Computed values

Crystal & Case & Functional & Remark & Result \\
\hline
the aqueous cleavage of the Si-N bond of Si(NH2)-NH at a corner of the cage Si4(NH)6, whose other corners bear H (a cluster model of silicon nitride) by F⁻ & 3 further explicit waters, etchant at 1 mol/L, associative path & ωB97M-V/SMD//B3LYP-D4 & this method missed its lab check; the change with temperature is unreliable; ωB97M-V's Si-N barriers are far below those from measured etch rates & Gibbs free energy of activation ΔG‡ at 80 °C for the greatest climb from the reactants or any previously reached minimum 67.7 kJ mol⁻¹; per-bond log10 TST rate (rate in s⁻¹) for 1 M etchant at T = 80 °C 2.9 \\
HF-assisted Si-O hydrolysis step in aqueous etching of SiO$_{2}$ (modeled by the Si(OH)$_{2}$F-OSiH$_{3}$ cluster) & 1 M etchant, 3 more waters treated explicitly, associative channel & ωB97M-V/SMD//B3LYP-D4 & this method missed its lab check; the change with temperature is unreliable & Gibbs free energy of activation ΔG‡ at 80 °C for the greatest climb from the reactants or any previously reached minimum 79.1 kJ mol⁻¹; per-bond log10 TST rate (rate in s⁻¹) for 1 M etchant at T = 80 °C 1.2 \\
oxidative attack of H$_{2}$O$_{2}$ on the Si–Si bond of Si(SiH$_{3}$)F$_{2}$–SiH$_{3}$ (a cluster representing silicon) in water & 1 M etchant, +3 explicit H2O, multi-step oxidation & ωB97M-V/SMD//B3LYP-D4 & this method missed its lab check; the change with temperature is unreliable & Gibbs free energy of activation ΔG‡ at 80 °C for the greatest climb from the reactants or any previously reached minimum 75.3 kJ mol⁻¹; per-bond log10 TST rate (rate in s⁻¹) for 1 M etchant at T = 80 °C 1.7 \\
HO$_{2}$⁻ oxidation of the germanium–hydrogen bond of GeH(GeH$_{3}$)$_{2}$-H, a cluster representing germanium, in aqueous medium & 4 additional explicit water molecules, 1 M etchant, single-step oxidation & ωB97M-V/SMD//B3LYP-D4 & this method missed its lab check; the change with temperature is unreliable; B3LYP-D4 and ωB97M-V disagree, so the saddle may be misplaced; probably too high, as this functional overestimates saddles with a long O-O bond; ωB97M-V's barriers for Ge and SiGe are far above those from measured etch rates & Gibbs free energy of activation ΔG‡ at 80 °C for the greatest climb from the reactants or any previously reached minimum 140.2 kJ mol⁻¹; per-bond log10 TST rate (rate in s⁻¹) for 1 M etchant at T = 80 °C -7.9 \\
aqueous cleavage of the B-N bond of B(OH)2-NHBH2 (a cluster model of boron nitride) by H3PO4 & 1 M etchant, 3 more waters treated explicitly, associative channel & ωB97M-V/SMD//B3LYP-D4 & this method missed its lab check; the change with temperature is unreliable & Gibbs free energy of activation ΔG‡ at 80 °C for the greatest climb from the reactants or any previously reached minimum 102.6 kJ mol⁻¹; per-bond log10 TST rate (rate in s⁻¹) for 1 M etchant at T = 80 °C -2.3; Gibbs free energy of activation ΔG‡ at 160 °C for the greatest climb from the reactants or any previously reached minimum 119.3 kJ mol⁻¹; per-bond log10 TST rate (rate in s⁻¹) for 1 M etchant at T = 160 °C -1.4 \\
aqueous cleavage of the Si-N bond of SiCl(OH)2-NHSiH3 (a cluster model of nitride with leftover Cl) by H3PO4 & 1 M etchant, 3 more waters treated explicitly, associative channel & ωB97M-V/SMD//B3LYP-D4 & this method missed its lab check; the change with temperature is unreliable; ωB97M-V's Si-N barriers are far below those from measured etch rates & Gibbs free energy of activation ΔG‡ at 80 °C for the greatest climb from the reactants or any previously reached minimum 50.8 kJ mol⁻¹; per-bond log10 TST rate (rate in s⁻¹) for 1 M etchant at T = 80 °C 5.4; Gibbs free energy of activation ΔG‡ at 160 °C for the greatest climb from the reactants or any previously reached minimum 68.4 kJ mol⁻¹; per-bond log10 TST rate (rate in s⁻¹) for 1 M etchant at T = 160 °C 4.7 \\
aqueous cleavage of the Si-O bond of Si(CH3)2-O in the ring Si(CH3)2O(SiH2O)2 (a cluster model of a low-k organosilicate) by acid hydrolysis with H3O⁺ & 3 extra explicit H2O, [etchant] = 1 M, direct route, no adduct & ωB97M-V/SMD//B3LYP-D4 & this method missed its lab check; the change with temperature is unreliable; probably too high, as the hydronium must stay beside the bond & Gibbs free energy of activation ΔG‡ at 80 °C for the greatest climb from the reactants or any previously reached minimum 111.1 kJ mol⁻¹; per-bond log10 TST rate (rate in s⁻¹) for 1 M etchant at T = 80 °C -3.6; Gibbs free energy of activation ΔG‡ at 160 °C for the greatest climb from the reactants or any previously reached minimum 126.4 kJ mol⁻¹; per-bond log10 TST rate (rate in s⁻¹) for 1 M etchant at T = 160 °C -2.3 \\
aqueous cleavage of the B-O bond of B(OH)2-OPO(OH)2 (a cluster model of borophosphosilicate glass) by acid hydrolysis with H3O⁺ & 1 M etchant, 3 more waters treated explicitly, associative channel & ωB97M-V/SMD//B3LYP-D4 & this method missed its lab check; the change with temperature is unreliable; probably too high, as the hydronium must stay beside the bond & Gibbs free energy of activation ΔG‡ at 80 °C for the greatest climb from the reactants or any previously reached minimum 57.0 kJ mol⁻¹; per-bond log10 TST rate (rate in s⁻¹) for 1 M etchant at T = 80 °C 4.4; Gibbs free energy of activation ΔG‡ at 160 °C for the greatest climb from the reactants or any previously reached minimum 74.9 kJ mol⁻¹; per-bond log10 TST rate (rate in s⁻¹) for 1 M etchant at T = 160 °C 3.9 \\
aqueous reaction of water with the In$_{2}$O$_{3}$ model cluster In(OH)$_{2}$(H$_{2}$O)-OIn(OH)$_{2}$(H$_{2}$O) that breaks the In–O bond & hydrolytic cleavage in neat water with 3 additional explicit waters & ωB97M-V/SMD//B3LYP-D4 & this method missed its lab check; the change with temperature is unreliable; the metal has fewer neighbors than in many solids, so may react far more easily than its film; the metal may hold too few waters; ωB97M-V's barriers on metals are below measured ones; forms with a further bridge, which can be much lower, were left out & Gibbs free energy of activation ΔG‡ at 80 °C for the greatest climb from the reactants or any previously reached minimum 42.6 kJ mol⁻¹; log10 of the Eyring rate constant per bond (s⁻¹) in pure water at 80 °C 6.6; Gibbs free energy of activation ΔG‡ at 160 °C for the greatest climb from the reactants or any previously reached minimum 44.2 kJ mol⁻¹; log10 of the Eyring rate constant per bond (s⁻¹) in pure water at 160 °C 7.6 \\
aqueous oxidation of the Si-Si bond of Si(OH)-Si across the dimer of a nine-atom cage cut from Si(100) and capped with H (a cluster model of silicon) by H2O2 & 1 M etchant, +3 explicit H2O, multi-step oxidation & ωB97M-V/SMD//B3LYP-D4 & this method missed its lab check; the change with temperature is unreliable & Gibbs free energy of activation ΔG‡ at 80 °C for the greatest climb from the reactants or any previously reached minimum 103.9 kJ mol⁻¹; per-bond log10 TST rate (rate in s⁻¹) for 1 M etchant at T = 80 °C -2.5 \\
Si–Ge bond cleavage in Si(GeH$_{3}$)(OH)$_{2}$-GeH$_{3}$ (a cluster model of SiGe) by HCl in aqueous solution & 3 additional explicit water molecules, 1 M preassociated etchant, direct pathway without adduct formation & ωB97M-V/SMD//B3LYP-D4 & this method missed its lab check; the change with temperature is unreliable; ωB97M-V's barriers for Ge and SiGe are far above those from measured etch rates & Gibbs free energy of activation ΔG‡ at 80 °C for the greatest climb from the reactants or any previously reached minimum 104.8 kJ mol⁻¹; log₁₀(k$_{TST}$/s⁻¹) per bond (80 °C, [preassociated etchant] = 1 M) -2.6 \\
Sn–O bond cleavage in Sn(CH$_{3}$)(OH)$_{2}$-OSn(OH)$_{2}$CH$_{3}$ (tin-oxo photoresist cluster model) by H$_{2}$SO$_{4}$ in aqueous solution & 1 M pre-complexed etchant, +3 explicit H2O, new metal-ligand bond forms first & ωB97M-V/SMD//B3LYP-D4 & this method missed its lab check; the change with temperature is unreliable; the metal has fewer neighbors than in many solids, so may react far more easily than its film; the metal may hold too few waters; ωB97M-V's barriers on metals are below measured ones; forms with a further bridge, which can be much lower, were left out & Gibbs free energy of activation ΔG‡ at 80 °C for the greatest climb from the reactants or any previously reached minimum 31.7 kJ mol⁻¹; log₁₀(k$_{TST}$/s⁻¹) per bond (80 °C, [preassociated etchant] = 1 M) 8.2; Gibbs free energy of activation ΔG‡ at 160 °C for the greatest climb from the reactants or any previously reached minimum 33.4 kJ mol⁻¹; log₁₀(k$_{TST}$/s⁻¹) per bond (160 °C, [preassociated etchant] = 1 M) 8.9 \\